Computed values

Calculations on O at the bcc W Σ9 (221)[1$\bar{1}$0] symmetric tilt GB (one solute atom per 0.90 nm²) with RPBE (remark: the same calculation in r2SCAN missed its lab check) yield a segregation energy from an interstitial site in bulk W (negative if bound) (most stable site) of -3.28 eV.